We ran r2SCAN molecular dynamics on the recoil ejection of I from the surface of Si(111), with one H on each top Si atom, then modified (H replaced by I: 2.6 per nm²) (kick along the outward normal to the I atom, which has 1 I-Si bond to the surface and is outermost, 1.15 nm² cell at 0 K, one trajectory after a recoil of 4.287 eV) and found that its elevation of I relative to its starting height at an elapsed time of 20.59 fs is 0.51 Å, its elevation of I relative to its starting height at an elapsed time of 44.79 fs is 1.03 Å, its elevation of I relative to its starting height at an elapsed time of 73.39 fs is 1.53 Å, its elevation of I relative to its starting height at an elapsed time of 108.59 fs is 2.00 Å and its elevation of I relative to its starting height at an elapsed time of 159.19 fs is 2.51 Å.

We ran r2SCAN on r2SCAN+rVV10 geometries on a surface Ta atom (bonded to 5 N, and to S of the adsorbate; 0.1 Å below the adsorbate-free surface's top heavy atom) beside reacted SF4 (split into S (on Ta) and 4 × F (on Ta)) on distorted, bare (100) slab of cubic TaN (θ = 0.65 nm⁻²) (remark: the thin slab distorts; the surface is metastable, as it has a lower form; other products may be lower) and found that its ground-state partial charge on Ta from Bader analysis is 2.18 e and its Q_Bader of Ta (final state, incl. core-hole charge) is 1.76 e.

When H2* → 2 H* on Al/Ni-terminated NiAl(110) with 14.9 H atoms per nm² preadsorbed (0.94 nm² surface supercell) is calculated with r2SCAN+rVV10//rev-vdW-DF2 (remark: not checked against measurements; the layer rearranges into a higher form than its reference, and a lower one may exist), the surface reaction energy ΔE, each adsorbate in its own cell is -0.34 eV.

We ran harmonic transition-state theory on optB88-vdW//rev-vdW-DF2 on the reaction Ni(CH2CHCH2)(Cp)* → Ni(Cp)* + CH2CHCH2* on Si-terminated NiSi2(111) precovered with 5.2 CH3 per nm² (1.15 nm² surface supercell) (remark: the same calculation in rev-vdW-DF2 missed its lab check on clean surfaces' barriers; DFT didn't follow the whole path; may be too fast, as any rise to the separated fragments isn't counted) and found that its log10(kf/s⁻¹) at 200 °C is 9.1, its log10(kf/s⁻¹) at 300 °C is 10.0, its log10(kf/s⁻¹) at 400 °C is 10.6 and its common logarithm of the reaction probability per surface collision from the gas phase at 300 °C, layer blocking not included is -1.8.

When an O atom (bonded to 2 Ga and 1 Zn; 2.86 Å from the defect) at an O vacancy holding two H (charge 0; as two H on metals; the missing O was bonded to 1 Ga and 3 Zn; nearest metals Ga at 1.6 Å, Zn at 2.1 Å, Zn at 2.2 Å, Zn at 2.7 Å and Zn at 3.4 Å) in In-Ga-Zn oxide (amorphous, 1:3:6 metal atomic ratio) is calculated with DFT-r2SCAN (remark: such values missed their lab check; a learned potential made the glass), the electric quadrupole coupling constant C_Q of the O-17 nucleus is 4.25 MHz and the electric field gradient asymmetry parameter is 0.74.

We ran DFT-r2SCAN on an O atom (bonded to 2 In and 2 Zn; 3.76 Å from the defect) at an O vacancy (charge 0; the missing O was bonded to 5 Zn; nearest metals Zn at 1.7 Å, Zn at 1.8 Å, Zn at 2.0 Å, Zn at 2.1 Å and Zn at 2.5 Å) in a-In-Zn-O (cation ratio In:Zn = 1:2) (remark: such values missed their lab check; a learned potential made the glass; it may ionize in a larger cell) and found that its electric quadrupole coupling constant C_Q of the O-17 nucleus is 2.15 MHz and its electric field gradient asymmetry parameter is 0.77.

When yttrium and vanadium co-doped Hf0.5Zr0.5O2, monoclinic P21/c polymorph, 9.38% and 9.38% of cation sites respectively (unstressed, disorder represented by a single Hf13Zr13Y3V3O64 quasirandom cell) is calculated with r2SCAN+rVV10 (remark: not checked against measurements), the pseudocubic short-axis length is 5.115 Å, the bpc (apc ≤ bpc ≤ cpc) is 5.161 Å and the length of the longest pseudocubic cell edge is 5.352 Å.

When a normal Ge–Ge bond with one extra F near the interface of Ge(001) with nitrided GeO2 (in the germanium, 1.1 Å away from interface 2) is calculated with TASK (remark: one site in one model; shallow levels aren't counted; the passivant doesn't stay bonded at the defect), the charge state of lowest formation energy with EF at the germanium valence band edge is 1 e and the defect charge state with the Fermi level at the Ge conduction band edge is -1 e.

When a Pb_Ga center in gallium mononitride (charge +1, atom: Ga with 4 N at 1.93 to 1.96 Å, 3.3 Å from the defect) is calculated with DFT-r2SCAN, the ground-state q_Bader(Ga) is 1.62 e and the change in Ga Bader charge relative to the perfect crystal is 0.01 e.

When the N_O–N_O pair in baddeleyite-type hafnium(IV) oxide (on O bonded to 3 Hf at 2.08 Å on average and O bonded to 3 Hf at 2.08 Å on average, magnetization 1 μB per cell at charge +3 and 2 μB per cell at charge +2, not the lowest-energy form at charge +3) is calculated with DD-r2SCAN (remark: it has rearranged away from the named sites; the spin is unsure), the configuration-coordinate difference ΔQ between the q = +3 and q = +2 equilibrium geometries is 2.78 amu^½ Å and the largest atomic displacement between the +3 and +2 charge states is 0.15 Å.

We ran PBEsol on rescaled r2SCAN geometries on a suspended (0001)-oriented film, 3.11 nm in thickness, of intermetallic Pt2Al3 (P-3m1, #164) (30 atomic planes, Al termination top and bottom, bulk-truncated d12(Al–Pt) = 0.97 Å, 300 K, I ∥ [1-100]) (remark: not checked against measurements) and found that its ballistic conductance per unit width at E − EF = -0.2 eV is 20.5 G₀/nm, its ballistic conductance per unit width at E − EF = -0.1 eV is 20.0 G₀/nm, its ballistic conductance per unit width at E − EF = +0.1 eV is 17.6 G₀/nm and its ballistic conductance per unit width at E − EF = +0.2 eV is 16.4 G₀/nm.

We ran r2SCAN molecular dynamics on the recoil ejection of RuO from the surface of (10-10) surface of ruthenium, initially bare, with 13.1 oxygen atoms added per square nanometer (RuO incl. shared ligands, outward surface-normal kick, 8 Ru-Ru, 2 Ru-O, 2 O-Ru surface bonds, Ru 1.59 Å below the top atom, 0.92 nm² cell, 0 K) (remark: this method missed its lab check on differences between elements' cohesive energies; it probably has to squeeze past another atom; the threshold for a recoil of one of its atoms alone could be quite different) and found that its recoil energy threshold is 10.5 eV and its recoil-threshold to frozen-atom-removal energy ratio is 1.14.

We ran DFT-r2SCAN on vanadium incorporated on the Ru sublattice in intermetallic Ru2Al3 (I4/mmm, #139) (element-rich limits at μi = μi(pure element) or where a vacancy formation energy reaches zero, other compounds neglected) (remark: not checked against measurements) and found that its dissolution energy of V from bulk V (Ru-rich) is 1.38 eV and its dissolution energy of V from bulk V (Al-rich) is -0.53 eV.

When W on Ti's site in tetragonal SrTiO3 (I4/mcm) (charge +1, spin 1/2, about C1 symmetry, nucleus: Ti with 6 O at 1.88 to 2.03 Å, 3.95 Å from the atom with the most spin) is calculated with PBEsol on HSE06 geometries (remark: hardly checked against measurements for such a metal; some of the distortion may be the host's own; the orbital term is left out, and may be large), the ⁴⁷Ti anisotropic hyperfine coupling b (A∥ = a + 2b) is 1.17 MHz.

When O interstitial (O_i) near the interface, m-HfO2(001) on a-SiO2 (2.1 Å into the monoclinic HfO2 from interface 1, bonded to 1 O at charge +2, bonded to 1 Hf + 2 Si at charge -2) is calculated with DFT-HSE06 (remark: one site in one model; includes a wider rearrangement of the stack; the defect moves or rebonds away from this site; not converged with the cell's size; its depth differs with its charge; this method missed its lab check), the thermodynamic transition level ε(+2/0) referenced to the valence band maximum of monoclinic HfO2 is 1.85 eV, the EC(m-HfO2) − E(+2/0) is 3.83 eV, the Et − Ev (+2/0), a-SiO2 is 2.39 eV and the (+2/0) charge transition level below the CBM of amorphous SiO2 is 5.08 eV.

When F at the coincidence interface of Ru(0001) with N-terminated TiN(111) (substituting for Ru 1.2 Å from the interface plane, one solute atom per 1.01 nm², matched at 16:13 surface cells, rotated by 13.9°, TiN strained by 0.3% and 0.3%) is calculated with DFT-r2SCAN (remark: not checked against measurements; an idealized interface, with no sites tried inside the TiN), the segregation energy relative to a substitutional site in bulk Ru (negative = favorable segregation) is -1.85 eV.

When the V_Ga–H_i pair in β-gallium sesquioxide (at the Ga site with 4 O neighbors (average distance 1.84 Å), spin moment 2 μB in the 0 charge state and 1 μB in the -1 charge state, with the 0 charge state in a metastable structure) is calculated with HISS (remark: one charge is never the lowest (negative U); the spin is unsure), the configuration-coordinate difference ΔQ between the q = 0 and q = -1 equilibrium geometries is 2.78 amu^½ Å and the largest atomic displacement between the 0 and -1 charge states is 0.23 Å.

When the reaction Ru(C6H6)(chd)* → Ru(cyclo[CH2CHCHCHCHCH])(C6H6)* + H* on Al-terminated RuAl(100) precovered with 6.2 CH3 per nm² (1.61 nm² cell, chd: 1,3-cyclohexadiene) is calculated with harmonic transition-state theory on r2SCAN+rVV10//rev-vdW-DF2 (remark: the same calculation in rev-vdW-DF2 missed its lab check on clean surfaces' barriers; may be too fast, as any rise to the separated fragments isn't counted), the log10(kf/s⁻¹) at 200 °C is 4.1, the log10(kf/s⁻¹) at 300 °C is 5.6 and the log10(kf/s⁻¹) at 400 °C is 6.7.

We ran HSE06 on r2SCAN+rVV10 geometries on Ba- and Nb-codoped o-ZrO2 (Pca2₁), Ba at 6.25% and Nb at 12.5% of the cation sublattice (zero external stress, one special quasi-random Zr26Nb4Ba2O64 cell, domain-wall-free switching with interchange of the spacer and polar layers) and found that its theoretical band-gap energy (at the transition state) is 4.1 eV.

When an O vacancy with added NH near the interface of Al2SiO5 on GaN(0001) (depth 0.8 Å in a-Al2SiO5 from interface 1 with the Ga face (0001) of GaN) is calculated with HISS (remark: one site in one model; not checked against measurements), the free-radical NH binding energy (positive for binding), total charge +1 unchanged is 3.91 eV, the free-radical NH binding energy (positive for binding), total charge 0 unchanged is 6.07 eV and the NH dissociation energy to the free NH radical, Fermi level at the conduction-band edge of GaN is 6.07 eV.

We ran r2SCAN+rVV10 on the band of the symmetric C-H stretch of CH3 bonded to O (2 modes per cell) at the reacting site after the step O-Hf(OMe)3* + H2S → O-Hf(OMe)2(SH)* + MeOH (earlier: Hf(OMe)4 monomer binds at O-H and loses OMe as MeOH) on hydroxylated (101) face of α-cristobalite SiO2 with 4.9 OH nm⁻² present as single silanols (1.6 nm² supercell) (remark: not checked against measurements; the product may have lower forms) and found that its infrared band strength per cell for out-of-plane polarisation is 32 km/mol.

We ran DFT-r2SCAN on wurtzite-type AlN with zinc substituted on 16.7% and zirconium on 16.7% of the cation sites ((0001) film, -3% biaxial strain, Al32Zn8Zr8N48 SQS cell, homogeneous polarization switching via the h-BN-like structure) (remark: the same calculation in r2SCAN+rVV10 missed its lab check; real films switch at far lower fields) and found that its ideal coercive field from the steepest point of the switching energy profile, forward is 44.0 MV/cm and its ideal coercive field from the steepest point of the switching energy profile, backward is 43.0 MV/cm.

When the gas-phase reaction Mo(MeCp)(CO)(NO) + Si(OH)(OSiH3)3 → MoH(OSi(OSiH3)3)(MeCp)(CO)(NO) (second reactant: a molecular model of a lone silanol; surface modeled: silica) is calculated with ωB97X-D3(BJ) (remark: the path may end in a higher isomer of the product), the H···O separation in the product after cleavage of this bond is 3.50 Å, the Mayer bond order of the broken H-O bond in the product is 0.00, the newly formed Mo–H bond distance in the product is 1.69 Å, the Mayer bond index for the Mo-H bond formed in the product is 0.78, the newly formed Mo–O bond distance in the product is 2.05 Å and the Mayer bond index for the Mo-O bond formed in the product is 0.66.

When the reaction CH3CH2I* → C2H5* + I* on Ir(111) precovered with 7.8 Cl per nm² (1.03 nm² cell) is calculated with harmonic transition-state theory on optB88-vdW//rev-vdW-DF2 (remark: the same calculation in rev-vdW-DF2 missed its lab check on clean surfaces' barriers; the layer rearranges into a higher form than its reference, and a lower one may exist; the barrier may be too high, as the path starts above the reactants' lowest state; the search may have missed a lower arrangement of the layer; a lower path, on which other bonds change too, may exist), the log10 kb (s⁻¹ per site, unit coverages) at 300 °C is -2.1.